Compound  Symmetry  Case  measured  Method  Result
monoclinic thallium antimony telluride (TlSbTe2)  #14  temperature: 300  TlSbTe2 (α-NaFeO2 type, R-3m): thermal conductivity = 0.6 W/(m K) (lattice part)  Boltzmann equation in PET-MAD, on a structure that the potential relaxed and DFT didn't  orientationally averaged κph at room temperature from the BTE with MLIP force constants 0.29 W/(m·K); orientation-averaged phonon thermal conductivity at room temperature excluding phonon-isotope scattering (BTE with MLIP force constants) 0.29 W/(m·K); average phonon linewidth as a percentage of frequency at room temperature from a BTE calculation with a machine learning potential (MLP) 7.38 %; MLIP-BTE fraction of phonon thermal conductivity arising from intermode tunneling at room temperature 42.25 %; τ_4ph⁻¹/τ_tot⁻¹ for heat-carrying phonons at room temperature (machine-learned potential, Boltzmann equation) 17.6 %; Λ50 at room temperature (phonon BTE, MLIP) 3.6 nm
Li2Be2SiS5  P1  temperature: 300  -  Boltzmann equation in PET-MAD, on a structure that the potential relaxed and DFT didn't  orientationally averaged κph at room temperature from the BTE with MLIP force constants 15.88 W/(m·K); phonon thermal conductivity in the direction of highest conductivity at room temperature from Boltzmann transport calculations with an ML potential 17.72 W/(m·K); κL along the lowest-κ direction at room temperature (MLIP, BTE) 14.76 W/(m·K); max/min LTC anisotropy at room temperature (MLIP-BTE) 1.20; orientation-averaged phonon thermal conductivity at room temperature excluding phonon-isotope scattering (BTE with MLIP force constants) 16.10 W/(m·K); average phonon linewidth as a percentage of frequency at room temperature from a BTE calculation with a machine learning potential (MLP) 0.82 %
tetragonal lithium yttrium fluoride (LiYF4)  #88  temperature: 300  thermal conductivity = 6.3 W/(m K) (single crystal, 300 K)  Boltzmann equation in PET-MAD, on a structure that the potential relaxed and DFT didn't  orientationally averaged κph at room temperature from the BTE with MLIP force constants 5.69 W/(m·K); phonon thermal conductivity in the direction of highest conductivity at room temperature from Boltzmann transport calculations with an ML potential 6.53 W/(m·K); κL along the lowest-κ direction at room temperature (MLIP, BTE) 5.27 W/(m·K); max/min LTC anisotropy at room temperature (MLIP-BTE) 1.24; orientation-averaged phonon thermal conductivity at room temperature excluding phonon-isotope scattering (BTE with MLIP force constants) 5.71 W/(m·K); average phonon linewidth as a percentage of frequency at room temperature from a BTE calculation with a machine learning potential (MLP) 2.11 %
TlAgSc2Te4  Cmcm  temperature: 300  -  Boltzmann equation in PET-MAD, on a structure that the potential relaxed and DFT didn't  orientationally averaged κph at room temperature from the BTE with MLIP force constants 0.69 W/(m·K); phonon thermal conductivity in the direction of highest conductivity at room temperature from Boltzmann transport calculations with an ML potential 0.97 W/(m·K); κL along the lowest-κ direction at room temperature (MLIP, BTE) 0.51 W/(m·K); max/min LTC anisotropy at room temperature (MLIP-BTE) 1.91; orientation-averaged phonon thermal conductivity at room temperature excluding phonon-isotope scattering (BTE with MLIP force constants) 0.69 W/(m·K); average phonon linewidth as a percentage of frequency at room temperature from a BTE calculation with a machine learning potential (MLP) 4.61 %
rhombohedral AuScS2  #166  temperature: 300, grain: 20  -  Boltzmann equation in PET-MAD, on a structure that the potential relaxed and DFT didn't  orientationally averaged κph at room temperature from the BTE with MLIP force constants 8.62 W/(m·K); phonon thermal conductivity in the direction of highest conductivity at room temperature from Boltzmann transport calculations with an ML potential 10.06 W/(m·K); κL along the lowest-κ direction at room temperature (MLIP, BTE) 7.90 W/(m·K); max/min LTC anisotropy at room temperature (MLIP-BTE) 1.27; orientation-averaged phonon thermal conductivity at room temperature excluding phonon-isotope scattering (BTE with MLIP force constants) 8.64 W/(m·K); average phonon linewidth as a percentage of frequency at room temperature from a BTE calculation with a machine learning potential (MLP) 1.53 %
triclinic Cs2KAgAl4O8  #2  temperature: 300  -  Boltzmann equation in PET-MAD, on a structure that the potential relaxed and DFT didn't  orientationally averaged κph at room temperature from the BTE with MLIP force constants 1.21 W/(m·K); phonon thermal conductivity in the direction of highest conductivity at room temperature from Boltzmann transport calculations with an ML potential 1.67 W/(m·K); κL along the lowest-κ direction at room temperature (MLIP, BTE) 0.42 W/(m·K); max/min LTC anisotropy at room temperature (MLIP-BTE) 3.99; orientation-averaged phonon thermal conductivity at room temperature excluding phonon-isotope scattering (BTE with MLIP force constants) 1.21 W/(m·K); average phonon linewidth as a percentage of frequency at room temperature from a BTE calculation with a machine learning potential (MLP) 3.29 %
tetragonal Lu5Y5Ni4Pt4Cu2Pb2Sb8  #82  temperature: 300  -  Boltzmann equation in PET-MAD, on a structure that the potential relaxed and DFT didn't  orientationally averaged κph at room temperature from the BTE with MLIP force constants 1.77 W/(m·K); phonon thermal conductivity in the direction of highest conductivity at room temperature from Boltzmann transport calculations with an ML potential 1.88 W/(m·K); κL along the lowest-κ direction at room temperature (MLIP, BTE) 1.71 W/(m·K); max/min LTC anisotropy at room temperature (MLIP-BTE) 1.10; orientation-averaged phonon thermal conductivity at room temperature excluding phonon-isotope scattering (BTE with MLIP force constants) 1.77 W/(m·K); average phonon linewidth as a percentage of frequency at room temperature from a BTE calculation with a machine learning potential (MLP) 1.20 %
tetragonal TiGe2O6  #136  temperature: 300  -  Boltzmann equation in PET-MAD, on a structure that the potential relaxed and DFT didn't  orientationally averaged κph at room temperature from the BTE with MLIP force constants 19.67 W/(m·K); phonon thermal conductivity in the direction of highest conductivity at room temperature from Boltzmann transport calculations with an ML potential 23.63 W/(m·K); κL along the lowest-κ direction at room temperature (MLIP, BTE) 17.70 W/(m·K); max/min LTC anisotropy at room temperature (MLIP-BTE) 1.34; orientation-averaged phonon thermal conductivity at room temperature excluding phonon-isotope scattering (BTE with MLIP force constants) 20.10 W/(m·K); average phonon linewidth as a percentage of frequency at room temperature from a BTE calculation with a machine learning potential (MLP) 1.53 %